DFT results

1. NbRhBi (F-43m, no. 216): DFT-HSE06 density of states N(E) averaged over approximately E_F ± 0.4 eV 0.614 states/eV per atom, spin polarisation near the Fermi level 85.59 %, largest local magnetic moment (spin contribution) 0.852 μ_B
2. Ti₅TaN₆ (P-3m1, no. 164): DFT-r2SCAN density of states N(E) averaged over approximately E_F ± 0.4 eV 0.424 states/eV per atom
3. HfZr5Rh4Cu2 (I4mm), +4.5% biaxial strain in the (110) plane, other dimensions held: r2SCAN+SOC density of states N(E) averaged over approximately E_F ± 0.4 eV 0.870 states/eV per atom, E_strain 65.28 meV atom⁻¹, average in-plane normal stress (+ tensile, − compressive) 12.06 GPa
4. Nb2Se (P4/nmm): rVV10 density of states N(E) averaged over approximately E_F ± 0.4 eV 0.629 states/eV per atom, ω_max(Γ) of the simulation cell 251.7 cm⁻¹
5. Zr₂TaRu₆In₃ (Cmmm, no. 65): DFT-PBEsol density of states N(E) averaged over approximately E_F ± 0.4 eV 0.544 states/eV per atom, G_H 92.05 GPa, Young's modulus (Voigt–Reuss–Hill average) 239.9 GPa, ω_max(Γ) of the simulation cell 236.3 cm⁻¹, energy of mixing ΔE_mix (reference states: TaRu₂In and ZrRu₂In, both in space group P4/mmm) -13.71 meV atom⁻¹, Hill-averaged Poisson ratio 0.303
6. HfZrTaN₃ (C2/c, no. 15): AM05 density of states N(E) averaged over approximately E_F ± 0.4 eV 0.342 states/eV per atom
7. ScHf₄Ti (Amm2, no. 38): DFT-r2SCAN density of states N(E) averaged over approximately E_F ± 0.4 eV 0.828 states/eV per atom, ω_max(Γ) of the simulation cell 230.3 cm⁻¹, energy of mixing ΔE_mix (reference states: ScTi₅ and ScHf₅, both in space group P-62m) 16.50 meV atom⁻¹
8. Sc2PdAg (Immm): DFT-r2SCAN density of states N(E) averaged over approximately E_F ± 0.4 eV 0.731 states/eV per atom